First-principles data

| Formula | Space group | Method | Result | lab value |
|---|---|---|---|---|
| hexagonal MnInO3 | P6_3cm | r2SCAN+U | mean atomic volume 11.6 A^3/atom | - |
| hexagonal Au2Sn2Bi | P6_3/mmc | r²SCAN | mean atomic volume 25.3 A^3/atom | - |
| PbZn3Ga2O8 | C2/m | r²SCAN | B_0 168 GPa | - |
| Cu6SnWS8 | F-43m | r²SCAN | theoretical density 4.95 g/cm³; crystal binding energy relative to isolated atoms 4.13 eV atom⁻¹ | density 4.88 g/cm³ (kiddcreekite, cubic, X-ray density) |